DFT results

Q: What does PBEsol+U give for Ce2Ir3PdSi4 [P-4m2]?
A: The magnetization M is 0.08 μB per atom.

Task: estimate the DSH result for SrMg₂As₂O₈ [P-3, No. 147].
Answer: theoretical direct band gap 8.183 eV

Q: What does DFT-PBEsol give for Au4InSb3 [Cmmm]?
A: The lowest zone-center optical phonon frequency (negative if imaginary) is 30.02 1/cm.

Q: What does DD-RSH-CAM give for C4O2Se4 [P21/c]?
A: The theoretical bandgap is 4.63 eV.

Task: estimate the DFT-r2SCAN result for Sr₄SSe₃ [Cmmm, No. 65].
Answer: E_form -2.39 eV per atom

Q: What does MS1 give for Ni2SnSb [P-6m2] (+2.25% biaxial strain in the (11-20) plane)?
A: The atomic volume is 17.0 Å³ per atom.

Task: estimate the HSE12s result for Be₂Ge₂P₃Sb [C2, No. 5].
Answer: theoretical bandgap 1.04 eV

Q: What does M06-2X give for Zn₆STe₅ [P3m1, No. 156]?
A: The optical absorption threshold at 10 per micron is 5.596 eV, the R at 589 nm is 15.68 %, the index of refraction at 589 nm is 2.311, the extinction coefficient κ (λ = 589 nm) is 0.000, the index of refraction at 193 nm is 3.598 and the extinction coefficient κ (λ = 193 nm) is 0.604.